Formula & Symmetry & System & Method & ΔE$_{f}$ [eV] \\
\hline
Mg2CdZnSe4 & P3m1 & neutral Cd vacancy, 32-atom cell, from the pure elements & DFT-PBEsol & 3.30 \\